PET-OMAD-S (machine-learned potential) run on Ruddlesden-Popper HfSr2O4, [100] axis strained uniaxially by -1% finished: E(ε) − E(0) = 1.244 meV atom⁻¹, uniaxial stress σ (positive in tension) = -2.692 GPa
MACE-MPA-0 (machine-learned potential) run on orthorhombic InSc6YN8 [Pmm2], (001) biaxial strain, ε = -0.75% finished: E(ε) − E(0) = 1.831 meV atom⁻¹, direction-averaged in-plane stress σ_ip (positive for tension) = -3.263 GPa
DFT (PBEsol) run on In3GaSe3S, sheet, +0.75% biaxial strain in its plane finished: E(ε) − E(0) = 0.869 meV atom⁻¹, average in-plane stress (tensile positive) = 0.557 N/m
PET-OMat-S (machine-learned potential) run on Co3Ni2Si10 [C2/m], -4.5% biaxial strain in the (001) plane, other dimensions held finished: E(ε) − E(0) = 69.73 meV atom⁻¹, direction-averaged in-plane stress σ_ip (positive for tension) = -21.11 GPa
CHGNet 0.3.0 (machine-learned potential) run on orthorhombic ZnBaF4 [Cmc21], [100] axis strained uniaxially by +1% finished: E(ε) − E(0) = 0.353 meV atom⁻¹, uniaxial stress σ (positive in tension) = 0.704 GPa
MACE-MPA-0 (machine-learned potential) run on trigonal ZnBeS2 [P3m1], (0001) biaxial strain, ε = -3% finished: E(ε) − E(0) = 16.97 meV atom⁻¹, direction-averaged in-plane stress σ_ip (positive for tension) = -5.518 GPa
DFT (PBEsol) run on cubic TaKO3 [Pm-3m], (111) biaxial strain, ε = +2.4% finished: E(ε) − E(0) = 15.72 meV atom⁻¹, direction-averaged in-plane stress σ_ip (positive for tension) = 8.205 GPa
PET-OMAD-S (machine-learned potential) run on cubic Al4ZnMgO8 [F-43m], ε_biax = +3.6% in the (001) plane, all other strains zero finished: E(ε) − E(0) = 30.02 meV atom⁻¹, direction-averaged in-plane stress σ_ip (positive for tension) = 12.99 GPa
DFT (PBEsol) run on ZnSnSSe, 2D sheet, uniaxial strain of +1% in the sheet plane, transverse to the shortest primitive vector finished: E(ε) − E(0) = 0.032 meV atom⁻¹, uniaxial stress (tension positive) = 0.065 N/m
PET-OMAD-S+D3(BJ) (machine-learned potential) run on BiLiCl4, 2D sheet, biaxial strain ε_∥ = -1.5% finished: E(ε) − E(0) = 1.663 meV atom⁻¹, average in-plane stress (tensile positive) = -0.441 N/m
SCAN run on trigonal Ge5Si [P-3m1], (0001) biaxial strain, ε = -3% finished: E(ε) − E(0) = 26.79 meV atom⁻¹, direction-averaged in-plane stress σ_ip (positive for tension) = -6.914 GPa
DFT (PBEsol) run on MoSe2, 2D sheet, ε_xx = +1%, other strain components zero, x ∥ shortest lattice vector finished: E(ε) − E(0) = 1.052 meV atom⁻¹, uniaxial stress (tension positive) = 1.140 N/m
MACE-MPA-0 (machine-learned potential) run on tetragonal SiO2 [I4/mmm], (001) biaxial strain, ε = +1% finished: E(ε) − E(0) = 1.804 meV atom⁻¹, direction-averaged in-plane stress σ_ip (positive for tension) = 1.616 GPa
Tersoff (force field) run on wurtzite GaN [P63mc], +1.2% biaxial strain in the (11-20) plane finished: E(ε) − E(0) = 3.726 meV atom⁻¹, direction-averaged in-plane stress σ_ip (positive for tension) = 4.356 GPa
MACE-MPA-0 (machine-learned potential) run on orthorhombic VCoO4 [Cmmm], (100) biaxial strain, ε = +2% finished: E(ε) − E(0) = 7.570 meV atom⁻¹, direction-averaged in-plane stress σ_ip (positive for tension) = 5.809 GPa
DFT (PBEsol) run on K2TaNbO6 [P4/mmm], +4.5% uniaxial strain along [100] finished: E(ε) − E(0) = 28.44 meV atom⁻¹, uniaxial stress σ (positive in tension) = 15.02 GPa